DFT results

formula & space group & system & theory & ground-state Bader charge of N [e] & change in N Bader charge relative to the perfect crystal [e] \\
\hline
beta-trisilicon tetranitride & P63/m, no. 176 & Sn_{Si} defect, charge 0, atom: N with 2 Si at 1.70 Å and 1 Sn at 1.97 Å, 2.0 Å from the defect & r2SCAN & -2.08 & 0.23 \\